Simulation summary

- a 4-atom Ir cluster on α-cristobalite SiO2(101) with 4.9 Si-CH3 per nm², lowest heaped or upright form: r2SCAN+rVV10 shortest Ir-Ir bond length in the cluster 2.28 Å, shortest bond length to surface O 2.15 Å, total Bader charge of the cluster -0.06 e, μ_spin(cluster), Hirshfeld 1.9 μ_B, cluster–support adhesion energy, E_adh (gas-phase cluster fixed in the adsorbed geometry as reference, positive for binding) 1.67 eV
- Ir_3 cluster on the clean α-Al₂O₃(0001) surface, lowest-energy structure lying parallel to the surface: r2SCAN+rVV10 (remark: the flat form isn't level) shortest Ir-Ir bond length in the cluster 2.29 Å, shortest bond length to surface O 2.10 Å, total Bader charge of the cluster -0.41 e, μ_spin(cluster), Hirshfeld 3.0 μ_B, cluster–support adhesion energy, E_adh (gas-phase cluster fixed in the adsorbed geometry as reference, positive for binding) 5.12 eV